Computed values

crystal	space group	case	theory	result
CoNiSi	Pnma	(210) surface	DFT-r2SCAN	E<sub>ad</sub> of H using r²SCAN -0.65 eV; CO adsorption energy using the regularized-restored SCAN (r²SCAN) functional -1.804 eV; ΔE(H*) − ΔE(CO*) computed with r2SCAN 1.15 eV
(131)-oriented FeCoB surface	Fmmm, No. 69	-	DFT-r2SCAN	E<sub>ad</sub> of H using r²SCAN -0.64 eV; CH<sub>3</sub> adsorption energy using the regularized-restored SCAN (r²SCAN) functional 0.35 eV; ΔE(H*) − ΔE(CH<sub>3</sub>*) computed with r2SCAN -0.99 eV
(0001)-oriented YB surface	R-3m, No. 166	-	DFT-r2SCAN	E<sub>ad</sub> of H using r²SCAN -1.07 eV
TaNiB	Cmcm	(111) surface	DFT-r2SCAN	E<sub>ad</sub> of H using r²SCAN -0.87 eV
MnCo3B4	Pm	(012) surface	DFT-r2SCAN	E<sub>ad</sub> of H using r²SCAN -0.392 eV; CO adsorption energy using the regularized-restored SCAN (r²SCAN) functional -1.24 eV; ΔE(H*) − ΔE(CO*) computed with r2SCAN 0.85 eV
(100)-oriented Fe<sub>3</sub>CoGa surface	Cm, No. 8	-	DFT-r2SCAN	E<sub>ad</sub> of H using r²SCAN -0.59 eV; E<sub>ad</sub> of N using r²SCAN -0.69 eV; difference in adsorption energies (H minus N) at the r²SCAN level 0.098 eV
Mg<sub>4</sub>Ag<sub>5</sub>In	R-3m, No. 166	slab: large	DFT-r2SCAN	E<sub>ad</sub> of H using r²SCAN -0.074 eV; CO adsorption energy using the regularized-restored SCAN (r²SCAN) functional -0.46 eV; ΔE(H*) − ΔE(CO*) computed with r2SCAN 0.38 eV
NdNi₂Ge₂	I4/mmm, No. 139	(103) surface plane	DFT-r2SCAN	E<sub>ad</sub> of H using r²SCAN -0.14 eV; E<sub>ad</sub> of S using r²SCAN -1.69 eV; difference in adsorption energies (H minus S) at the r²SCAN level 1.55 eV
(114)-oriented FePd<sub>7</sub> surface	I4/mmm, No. 139	-	DFT-r2SCAN	E<sub>ad</sub> of H using r²SCAN -0.62 eV; CO adsorption energy using the regularized-restored SCAN (r²SCAN) functional -2.049 eV; ΔE(H*) − ΔE(CO*) computed with r2SCAN 1.43 eV
(100)-oriented TiN surface	-	slab: large	DFT-r2SCAN	E<sub>ad</sub> of H using r²SCAN 0.25 eV; E<sub>ad</sub> of N using r²SCAN 1.16 eV; difference in adsorption energies (H minus N) at the r²SCAN level -0.902 eV
(001)-oriented Ba<sub>3</sub>IrO<sub>5</sub> surface	Immm, No. 71	-	DFT-r2SCAN	E<sub>ad</sub> of H using r²SCAN -0.46 eV
(001)-oriented Ta<sub>5</sub>GeB<sub>2</sub> surface	I4/mcm, No. 140	-	DFT-r2SCAN	E<sub>ad</sub> of H using r²SCAN -1.31 eV; OH adsorption energy using the regularized-restored SCAN (r²SCAN) functional -2.652 eV; ΔE(H*) − ΔE(OH*) computed with r2SCAN 1.34 eV
Zr<sub>4</sub>AlSi	I422, No. 97	-	DFT-r2SCAN	E<sub>ad</sub> of H using r²SCAN -1.26 eV
(-113)-oriented Fe<sub>2</sub>Co<sub>13</sub> surface	P-1, No. 2	-	DFT-r2SCAN	E<sub>ad</sub> of H using r²SCAN -0.72 eV; E<sub>ad</sub> of S using r²SCAN -2.14 eV; difference in adsorption energies (H minus S) at the r²SCAN level 1.42 eV
(10-12)-oriented dhcp Sm surface	P6<sub>3</sub>/mmc, No. 194	-	DFT-r2SCAN	E<sub>ad</sub> of H using r²SCAN -1.05 eV; E<sub>ad</sub> of S using r²SCAN -4.16 eV; difference in adsorption energies (H minus S) at the r²SCAN level 3.11 eV
TiCrAs2	P-3m1	(10-10) surface	DFT-r2SCAN	E<sub>ad</sub> of H using r²SCAN -0.338 eV
(10-10)-oriented YCo<sub>3</sub>Ga<sub>2</sub> surface	P6/mmm, No. 191	-	DFT-r2SCAN	E<sub>ad</sub> of H using r²SCAN -1.05 eV; E<sub>ad</sub> of O using r²SCAN -2.58 eV; difference in adsorption energies (H minus O) at the r²SCAN level 1.53 eV
Ru2VSi	Fm-3m	(110) surface, slab: large	DFT-r2SCAN	E<sub>ad</sub> of H using r²SCAN -0.68 eV; CO adsorption energy using the regularized-restored SCAN (r²SCAN) functional -2.035 eV; ΔE(H*) − ΔE(CO*) computed with r2SCAN 1.36 eV
NbGeAs	P4/nmm	(001) surface	DFT-r2SCAN	E<sub>ad</sub> of H using r²SCAN -0.091 eV
(001)-oriented Pd<sub>5</sub>TlSe surface	P4/mmm, No. 123	-	DFT-r2SCAN	E<sub>ad</sub> of H using r²SCAN -0.89 eV; CO adsorption energy using the regularized-restored SCAN (r²SCAN) functional -1.906 eV; ΔE(H*) − ΔE(CO*) computed with r2SCAN 1.02 eV
(013)-oriented Pd<sub>2</sub>Ga surface	Pnma, No. 62	slab: large	DFT-r2SCAN	E<sub>ad</sub> of H using r²SCAN -0.42 eV; E<sub>ad</sub> of S using r²SCAN -1.18 eV; difference in adsorption energies (H minus S) at the r²SCAN level 0.76 eV
(110)-oriented Ta<sub>8</sub>Ir surface	I4/mmm, No. 139	-	DFT-r2SCAN	E<sub>ad</sub> of H using r²SCAN -1.17 eV
(101)-oriented tetragonal spinel CuRh<sub>2</sub>O<sub>4</sub> surface	-	-	DFT-r2SCAN	E<sub>ad</sub> of H using r²SCAN -1.39 eV; E<sub>ad</sub> of S using r²SCAN -0.57 eV; difference in adsorption energies (H minus S) at the r²SCAN level -0.82 eV
(101)-oriented FeB-type ZrGe surface	-	slab: large	DFT-r2SCAN	E<sub>ad</sub> of H using r²SCAN -1.03 eV